DFT results

| crystal | space group | case | theory | remark | result |
|---|---|---|---|---|---|
| rhombohedral BiVCl6 | R-3, No. 148 | -2% uniaxial strain along [0001] | GGA-PBEsol | - | density of states within about 0.2 eV of the Fermi level 0.681 states/eV per atom; spin polarisation near the Fermi level 100 %; largest spin moment on one atom 1.804 μB; energy relative to the unstrained cell 1.192 meV/atom; uniaxial stress, positive in tension -0.776 GPa |
| hexagonal CrPdP | P-62m, No. 189 | spins parallel | OFR2 | - | density of states within about 0.2 eV of the Fermi level 0.252 states/eV per atom; spin polarisation near the Fermi level 42.05 %; largest spin moment on one atom 3.253 μB |
| trigonal SnHf2S5Te | P3m1, No. 156 | - | rev-vdW-DF2 | - | density of states within about 0.2 eV of the Fermi level 0.369 states/eV per atom |
| ThCr2Si2-type BaRh2As2 | - | +1% uniaxial strain along [001] | r²SCAN | - | density of states within about 0.2 eV of the Fermi level 0.645 states/eV per atom; energy relative to the unstrained cell 0.312 meV/atom; uniaxial stress, positive in tension 0.701 GPa |
| tetragonal Pt3Cu5 | P4mm, No. 99 | on the lattice of Ni3Cu5 | GGA-PBEsol | - | density of states within about 0.2 eV of the Fermi level 0.453 states/eV per atom |
| tetragonal Rh3IrAl4 | P4/mmm, No. 123 | at 10 GPa | HSE12s | - | density of states within about 0.2 eV of the Fermi level 0.152 states/eV per atom |
| rhombohedral Ag4Sn | R-3m, No. 166 | - | TM | - | density of states within about 0.2 eV of the Fermi level 0.303 states/eV per atom |
| trigonal Ce2AgAuSn2 | P3m1, No. 156 | on the lattice of Ce2AgAuGe2 | GGA-PBEsol | - | density of states within about 0.2 eV of the Fermi level 2.621 states/eV per atom; spin polarisation near the Fermi level 82.54 %; largest spin moment on one atom 0.734 μB |
| hexagonal Zr4SnC2Se | P-6m2, No. 187 | -2.25% biaxial strain in the (0001) plane | PBEsol+SOC | - | density of states within about 0.2 eV of the Fermi level 0.324 states/eV per atom |
| VHf2TaSi4 | Pmmm | at 12 GPa | WC | - | density of states within about 0.2 eV of the Fermi level 0.473 states/eV per atom |
| hexagonal Ni7Pt2 | P-62m, No. 189 | - | r²SCAN | - | density of states within about 0.2 eV of the Fermi level 1.224 states/eV per atom; spin polarisation near the Fermi level -74.81 %; largest spin moment on one atom 0.890 μB |
| B2 RuAl | Pm-3m, No. 221 | +4.5% shear strain between [001] and [110] | LAK | - | density of states within about 0.2 eV of the Fermi level 0.767 states/eV per atom; mean Fermi velocity 5.655 10⁵ m/s; energy relative to the unstrained cell 11.07 meV/atom; shear stress 5.820 GPa |
| La2Ag3Ni | Pmm2 | - | BEEF-vdW | - | density of states within about 0.2 eV of the Fermi level 0.835 states/eV per atom |
| cubic YRuZn4 | F-43m, No. 216 | - | MS2 | - | density of states within about 0.2 eV of the Fermi level 0.511 states/eV per atom |
| tetragonal La3ScPt4 | P4/mmm, No. 123 | on the lattice of Ca3ScPt4 | r²SCAN | doubtful | density of states within about 0.2 eV of the Fermi level 0.653 states/eV per atom |
| AuSi4Sb2 | C2/m | +2% biaxial strain in the (001) plane | DFT-LDA | - | density of states within about 0.2 eV of the Fermi level 0.413 states/eV per atom; energy relative to the unstrained cell 8.153 meV/atom; mean in-plane stress, positive in tension 2.926 GPa |
| Pt2Si3 | P-3m1 | - | r²SCAN | - | density of states within about 0.2 eV of the Fermi level 0.408 states/eV per atom |
| tetragonal YMnC | P42/mmc, No. 131 | - | DFT-LDA | not the ground state | density of states within about 0.2 eV of the Fermi level 1.027 states/eV per atom; spin polarisation near the Fermi level -44.97 %; largest spin moment on one atom 2.016 μB |
| rhombohedral In2BiSe | R-3m, No. 166 | on the lattice of In2BiTe | GGA-PBEsol | - | density of states within about 0.2 eV of the Fermi level 0.459 states/eV per atom; mean Fermi velocity 8.154 10⁵ m/s |
| rhombohedral Si4CSn3 | R3m, No. 160 | at 3 GPa | r²SCAN | - | density of states within about 0.2 eV of the Fermi level 0.151 states/eV per atom |
| tetragonal Ir2Ni4Sn2C | P4/mmm, No. 123 | - | r²SCAN | - | density of states within about 0.2 eV of the Fermi level 0.613 states/eV per atom |
| trigonal Mn2Rh3Bi | P-3m1, No. 164 | - | AM05 | - | density of states within about 0.2 eV of the Fermi level 0.634 states/eV per atom; spin polarisation near the Fermi level 5.35 %; largest spin moment on one atom 3.677 μB |
| In4GaP4Bi | R3m | -2% biaxial strain in the (0001) plane | GGA-PBEsol | - | density of states within about 0.2 eV of the Fermi level 0.175 states/eV per atom; energy relative to the unstrained cell 6.877 meV/atom; mean in-plane stress, positive in tension -2.196 GPa |
| hexagonal Co2Al | P63/mmc, No. 194 | on the lattice of Pd2Al | r²SCAN | - | density of states within about 0.2 eV of the Fermi level 0.719 states/eV per atom; spin polarisation near the Fermi level -63.70 %; largest spin moment on one atom 2.040 μB |